DFT results

With HSE06 on r2SCAN geometries, we obtain for Sc on Si's site at the Si core of the basal 90° Shockley partial in SiC [P63mc] (4H polytype, Burgers vector 1/3⟨1-100⟩, line along ⟨11-20⟩, glide plane (0001), core structure: glide set, with the double-period reconstruction, one defect per 12.3 Å of line) (remark: the same calculation in r2SCAN missed its lab check in Si) a defect–dislocation interaction energy, attraction counted as positive, Fermi energy 0.6 eV above the valence band edge of 3.23 eV and a defect–dislocation interaction energy, attraction counted as positive, Fermi energy 2.91 eV above the valence band edge of 1.49 eV.
Calculations on perfect 60° dislocation with an interstitial Ti at its core, in cubic Si [Fd-3m, cubic] (Burgers vector 1/2⟨110⟩, line along ⟨110⟩, glide plane (111), core structure: glide set, with a 5/7 ring and its core atoms paired along the line, one defect per 15.4 Å of line) with HSE06 on r2SCAN geometries (remark: the same calculation in r2SCAN missed its lab check) yield a defect–dislocation interaction energy, attraction counted as positive, Fermi energy 0.23 eV above the valence band edge of 0.30 eV and a defect–dislocation interaction energy, attraction counted as positive, Fermi energy 0.73 eV above the valence band edge of 0.29 eV.
With dielectric-dependent r2SCAN hybrid on r2SCAN geometries, we obtain for Ga on As's site at the Ga core of the Lomer edge dislocation in GaAs [F-43m] (Burgers vector 1/2⟨110⟩, line along ⟨110⟩, glide plane (001), core structure: 5/7 ring, one defect per 16.0 Å of line) (remark: the same calculation in r2SCAN missed its lab check in Si; may be much too strong, as the cell's other dislocations add to the shear; the crystal between the cell's cores is strongly sheared) a defect–dislocation binding energy (>0 attractive), Fermi level 47% up the band gap, core charge 0, bulk charge -1 of 0.72 eV.